According to MS-B86bl, tetragonal Ca4InSnGe4 (space group P4/m) (remark: doubtful: it includes the strain energy of another functional's geometry) has an enthalpy of formation of -0.55 eV atom⁻¹. At the r2SCAN meta-GGA level, the (110) surface of In2BiTe (space group Cmcm) (9.1 Å film) shows a surface energy γ of 0.24 J/m2. According to r2SCAN meta-GGA, monoclinic InGa2PSb2 (space group Cm) has an enthalpy of formation of -0.25 eV atom⁻¹. At the r2SCAN meta-GGA level, a substitutional P impurity at the Te site (P_{Te}) in rhombohedral Hf2Te3 (space group R-3) (1 in 18) shows a unit-cell edge length a of 6.983 Å, a c-axis length of 19.75 Å, a mean dopant–neighbour distance over the 4 closest atoms of 2.582 Å and a volume change per atom of -1.048 %.